When amorphous Al2Si2O7 on monolayer MoSe2 is calculated with r2SCAN with hybrid band edges (remark: a learned potential made the glass; this method failed its lab check), the electron barrier is 2.171 eV and the hole barrier is 4.585 eV.
When the AgInS₂(110) [I4̄2d]/DyCl₃(010) [Cmcm] interface is calculated with r2SCAN+rVV10, the work of separation is 0.18 J/m², the shortest distance across is 3.37 Å and the interface dipole is 0.23 eV.
We ran r2SCAN+rVV10 with HSE06 band edges on a film of AlAs(110) [F4̄3m] on ZnSe(110) [F4̄3m] and found that its valence offset (film less substrate) is 0.57 eV. In experiments on the interface of ZnSe with AlAs, the valence band offset is 0.4 eV (AlAs's edge is the higher).
When a film of OsAs₂(010) [Pnnm] on SrSb₂O₆(112̄0) [P3̄1m] is calculated with r2SCAN+rVV10 with HSE06 band edges, the valence offset (film less substrate) is 2.90 eV and the conduction offset (film less substrate) is -0.70 eV.
When the interface between Sb(0001) and MoB₂(011̄2) is calculated with r2SCAN+rVV10, the work of separation is 1.50 J/m², the work of adhesion (at most twice the metal's surface energy) is 0.60 J/m², the contact angle is 0 degrees and the spacing is 1.98 Å.
We ran r2SCAN+rVV10 on the Pd₅B₂(100) [C2/c]/La₂Pd₂O₅(110) [P4₂/m] interface and found that its shortest distance across is 1.37 Å and its interface dipole is 2.27 eV.
When NbN on InAs(110) is calculated with r2SCAN with HSE06 band edges (remark: this method failed a lab check: a barrier's change between two contacts on one III–V crystal; this method failed a lab check: a barrier's change between two nitrides or other such compounds on Si or Ge), the electron barrier is -0.24 eV and the hole barrier is 0.48 eV.
When the interface between VRh and AlGaN₂(101̄0) is calculated with r2SCAN with HSE06 band edges (remark: this method failed its lab check), the electron barrier is 1.76 eV and the hole barrier is 2.42 eV.
When MnTc on a-ZrO₂ is calculated with r2SCAN meta-GGA (remark: a learned potential made the glass; this method failed a lab check: effective work function on HfO₂), the effective work function is 4.183 eV.
When C2/m Nb6C5(021) on Pm-3m PbTiO3(100) is calculated with r2SCAN+rVV10 with HSE06 band edges (remark: this method failed a lab check: a barrier's change between two metals on one substrate), the electron barrier is 0.17 eV and the hole barrier is 2.54 eV.
When the interface between AuPb₂ and diamond(110) is calculated with r2SCAN meta-GGA, the interface energy is 4.37 J/m².
When the SrZr₀.₂₅Sn₀.₇₅O₃/KTaO₃ heterojunction (substrate: KTaO₃(001)) is calculated with a dielectric-dependent hybrid + SOC, the hole barrier from the first layer into the second is -0.477 eV, the calculated first layer's gap is 5.602 eV and the calculated second layer's gap is 3.775 eV.
We ran r2SCAN with HSE06 band edges on the interface between Cr₃Ge and ZnS(110) (remark: this method failed its lab check) and found that its electron barrier is 1.32 eV and its hole barrier is 2.04 eV.
When the ThTe(110) [Pm3̄m]/AuZn(110) [Pm3̄m] interface is calculated with r2SCAN+rVV10, the work of separation is 1.92 J/m², the shortest distance across is 3.01 Å and the contact potential is -2.33 eV.
When the interface between IrTe₂ and GaN(101̄0) is calculated with r2SCAN meta-GGA, the interface energy is 1.64 J/m².
We ran HSE06 + SOC on the Hg₀.₃₁₂₅Mg₀.₆₈₇₅Te/InSb heterojunction (substrate: InSb(110)) (remark: this method failed a lab check: barrier for electrons) and found that its electron barrier from the first layer into the second is -0.549 eV.